Q: What does ωB97M-V//ωB97X-D3(BJ) give for Cr(CO)4(NH3)⁻(g) → Cr(CO)4⁻(g) + NH3(g) (remark: not checked against measurements)?
A: The dissociation energy at 0 K is 0.69 eV.

Task: estimate the ωB97M-V//ωB97X-D3(BJ) result for the gas-phase dissociation GeCl3(hfac)⁺ → GeCl3 + hfac⁺ (rearranged) (hfac: hexafluoroacetylacetonato) (remark: not checked against measurements).
Answer: dissociation energy at 0 K 3.11 eV

Task: estimate the ωB97M-V//ωB97X-D3(BJ) result for the gas-phase dissociation VCl3(NEt2)⁻ → VCl3 + NEt2⁻ (remark: not checked against measurements).
Answer: dissociation energy at 0 K 4.99 eV

Task: estimate the ωB97M-V//ωB97X-D3(BJ) result for the gas-phase dissociation Y(NH2)(NMe2)2⁻ → Y(NMe2)2⁻ + NH2 (remark: not checked against measurements).
Answer: dissociation energy at 0 K 3.70 eV